First-principles data

We ran DFT (PBEsol) on a substitutional arsenic impurity at the selenium site (next to 1 Bi and 3 In) in In2BiSe4 in Imma (1 in every 16 substituted) and found that its density of states within about 0.4 eV of the Fermi level is 0.215 states/eV per atom.
We ran optPBE-vdW on a substitutional tin impurity at the iridium site in Cu3Au-type NbIr3 (1 in every 24 substituted) and found that its density of states within about 0.4 eV of the Fermi level is 0.457 states/eV per atom.
We ran LAK on B substituting for N in δ-WN in P-6m2 (12.5% B) and found that its density of states within about 0.4 eV of the Fermi level is 0.447 states/eV per atom.
We ran AM05 on a substitutional phosphorus impurity at the carbon site in YRu2Zn2C in P4/mmm (1 in every 4 substituted) and found that its density of states within about 0.4 eV of the Fermi level is 0.398 states/eV per atom.
We ran DFT (LDA) on a neutral Pt vacancy (10-fold site) in HfPt2NiSi4 in Pm (32-atom cell) and found that its density of states within about 0.4 eV of the Fermi level is 0.376 states/eV per atom.
When a substitutional palladium impurity at the copper site in L12 Au3Cu (1 in every 8 substituted) is calculated with DFT (r2SCAN), the density of states within about 0.4 eV of the Fermi level is 0.277 states/eV per atom.
When LaMn3Ge2 in P63/mmc is calculated with DFT (r2SCAN), the density of states within about 0.4 eV of the Fermi level is 0.835 states/eV per atom, the spin polarisation near the Fermi level is -46.24 % and the largest spin moment on one atom is 3.845 μB.
We ran r2SCAN+SOC on a neutral missing indium atom in AgCu3In in P-1 (cell size N_atoms = 30) and found that its density of states within about 0.4 eV of the Fermi level is 0.310 states/eV per atom.
When Zr3Ta2WC6 in P1 is calculated with WC, the density of states within about 0.4 eV of the Fermi level is 0.307 states/eV per atom.
We ran hybrid DFT (HSE06) on a neutral C vacancy (site 1 of 5) in Zr2Ta4C5Si in Pm (24-atom cell) and found that its density of states within about 0.4 eV of the Fermi level is 0.304 states/eV per atom.
We ran DFT (PBEsol) on ordered InP0.875As0.125 in Pmmm and found that its density of states within about 0.4 eV of the Fermi level is 0.477 states/eV per atom.
We ran hybrid DFT (HSE06) on a substitutional zirconium impurity at the titanium site (12-fold site) in Ti2As in P31m (1 in every 18 substituted) and found that its density of states within about 0.4 eV of the Fermi level is 0.653 states/eV per atom.
We ran HISS on a substitutional tungsten impurity at the manganese site in Heusler MnCo2Si in Fm-3m (1 in every 8 substituted) and found that its density of states within about 0.4 eV of the Fermi level is 0.212 states/eV per atom, its spin polarisation near the Fermi level is 30.56 %, its net spin moment of the cell is 39 μB and its largest spin moment on one atom is 3.700 μB.
When a substitutional carbon impurity at the arsenic site (site 7 of 8) in ordered In0.25Al0.75BAs2 in Cm (1 in every 24 substituted) is calculated with MS-PBEl, the density of states within about 0.4 eV of the Fermi level is 0.085 states/eV per atom.
When Y substituting for Ir in fcc Ir in Fm-3m (1 in 27) is calculated with HSEsol, the density of states within about 0.4 eV of the Fermi level is 0.708 states/eV per atom.
We ran DFT (r2SCAN) on B substituting for O in La2BiO2 in I4/mmm (10% B) and found that its density of states within about 0.4 eV of the Fermi level is 0.210 states/eV per atom.
We ran DFT (r2SCAN) on Pt substituting for Y in CrB-type YSi in Cmcm (12.5% Pt) and found that its density of states within about 0.4 eV of the Fermi level is 0.471 states/eV per atom.
We ran DFT (r2SCAN) on a neutral Ba vacancy in BaAg2Sn3 in P6/mmm (36-atom cell) and found that its density of states within about 0.4 eV of the Fermi level is 0.345 states/eV per atom.
We ran hybrid DFT (HSE06) on ZrAuIn in P63mc and found that its density of states within about 0.4 eV of the Fermi level is 0.231 states/eV per atom.
When a neutral rhodium antisite on the magnesium site in ordered Mg0.5Zn0.5Rh in P4/mmm (cell size N_atoms = 32) is calculated with hybrid DFT (HSE06), the density of states within about 0.4 eV of the Fermi level is 0.424 states/eV per atom.
When Zr substituting for Y in YNi5B2 in Immm (1 in 4) is calculated with vdW-DF3-opt1, the density of states within about 0.4 eV of the Fermi level is 0.521 states/eV per atom.
When PtNiCu2Al6 in P3m1 is calculated with OFR2 (remark: doubtful), the density of states within about 0.4 eV of the Fermi level is 0.198 states/eV per atom.
When VPt3S3Se5 in Cm is calculated with GAM, the density of states within about 0.4 eV of the Fermi level is 0.348 states/eV per atom, the spin polarisation near the Fermi level is 59.15 % and the largest spin moment on one atom is 1.565 μB.
We ran TASK on In substituting for Nb in 2H-NbS2 in P63/mmc (1 in 8) and found that its density of states within about 0.4 eV of the Fermi level is 0.454 states/eV per atom.
When Mo substituting for Nb (site 1 of 5) in Nb14VPt in P4/mmm (1 in 28) is calculated with hybrid DFT (HSE06), the density of states within about 0.4 eV of the Fermi level is 0.866 states/eV per atom.
When ScNi2Pt2Au in Imm2 is calculated with SCAN+rVV10, the density of states within about 0.4 eV of the Fermi level is 0.719 states/eV per atom.
We ran WC on a neutral missing germanium atom in Sc4GeAsTe2 in P2/m (cell size N_atoms = 32) and found that its density of states within about 0.4 eV of the Fermi level is 0.449 states/eV per atom.
When a neutral missing tantalum atom (site 3 of 3) in Ta3WS7Se in Cm (cell size N_atoms = 36) is calculated with rVV10, the density of states within about 0.4 eV of the Fermi level is 0.529 states/eV per atom.
When TiCu3Te3Se in R3m is calculated with BEEF-vdW, the density of states within about 0.4 eV of the Fermi level is 0.643 states/eV per atom.
We ran BEEF-vdW on a substitutional phosphorus impurity at the carbon site (next to 6 Ti) in Ti3NbC2N2 in R3m (1 in every 8 substituted) and found that its density of states within about 0.4 eV of the Fermi level is 0.386 states/eV per atom.
When a neutral Co-on-In antisite (12-fold site) in HfCoIn5 in P4/mmm (28-atom cell) is calculated with N12, the density of states within about 0.4 eV of the Fermi level is 0.497 states/eV per atom, the spin polarisation near the Fermi level is -5.96 %, the net spin moment of the cell is 0.536 μB and the largest spin moment on one atom is 0.747 μB.
When a neutral missing calcium atom (16-fold site) in Ca3Pt2Ni7 in R-3m (cell size N_atoms = 36) is calculated with HSE12, the density of states within about 0.4 eV of the Fermi level is 0.224 states/eV per atom, the spin polarisation near the Fermi level is 3.42 % and the largest spin moment on one atom is 1.051 μB.